First-principles data

| compound | case | method | largest carbon–cobalt–silicon bond angle [°] |
|---|---|---|---|
| gaseous Co(SiCl3)(CO)3⁺ | doublet, cation of: tricarbonyl(trichlorosilyl)cobalt | ωB97X-D3(BJ) | 161 |